compound  space group  system  functional  remark  result
Sr3In2As4  C2/m  -  r2SCAN  -  directionally averaged hole effective mass (harmonic mean) 0.400 m₀
LiH2N  C2/c  -  rVV10  -  directionally averaged hole effective mass (harmonic mean) 1.105 m₀
alpha-zirconium chloronitride  Pmmn  2D form, 3 layers  r2SCAN+D3(BJ)  -  directionally averaged hole effective mass (harmonic mean) 0.485 m₀
Y2CI2  R-3m  2D form, 1 layer  rVV10  -  directionally averaged hole effective mass (harmonic mean) 0.349 m₀
LuSbI6  C2  -  rVV10  -  directionally averaged hole effective mass (harmonic mean) 0.873 m₀; arithmetic mean of the Voigt and Reuss shear moduli 7.59 GPa; E_Hill 19.35 GPa; Poisson's ratio νH in the Hill approximation 0.276
Pb6S5Te  C2/m  -  PBEsol  doubtful: the gap is so narrow that the bands may be inverted  directionally averaged hole effective mass (harmonic mean) 0.108 m₀
NaAgAl2Se4  I-4  -  PBEsol  -  directionally averaged hole effective mass (harmonic mean) 1.416 m₀; arithmetic mean of the Voigt and Reuss shear moduli 12.32 GPa; E_Hill 33.97 GPa; maximum zone-centre phonon frequency ω_max of the modelled cell 363.2 cm-1; Poisson's ratio νH in the Hill approximation 0.379; longitudinal sound velocity vl (polycrystalline) 3.905 km s⁻¹
Cd6SnO8  Fm-3m  -  r2SCAN  -  directionally averaged hole effective mass (harmonic mean) 0.826 m₀
strontium dithionate (SrS2O6)  R3  -  PBEsol  doubtful  directionally averaged hole effective mass (harmonic mean) 2.310 m₀
HfZrS2Se2  C2/m  2D form, 1 layer  optB88-vdW  -  directionally averaged hole effective mass (harmonic mean) 0.217 m₀
RbGaF3  P-1  -  r2SCAN  doubtful  directionally averaged hole effective mass (harmonic mean) 5.203 m₀
Te2As2Se  R-3m  -  PBEsol+D3(BJ)  -  directionally averaged hole effective mass (harmonic mean) 0.247 m₀; arithmetic mean of the Voigt and Reuss shear moduli 38.60 GPa; E_Hill 96.06 GPa; elastic stiffness coefficient c11 123.8 GPa; elastic stiffness coefficient c12 30.45 GPa